Simulation summary

Within HSE06, copper substituting for zinc (Cu_Zn) in wurtzite ZnO (space group #186) (charge +1, spin 1, about C1 symmetry, nucleus: Cu with 4 O at 1.88 to 1.91 Å, part of the defect and with the most spin) (remark: not checked against measurements; the sign means little, as η is near 1) is found to have a ⁶³Cu NQCC (eQV_zz/h) of -55.5 MHz and an asymmetry parameter η of 0.97.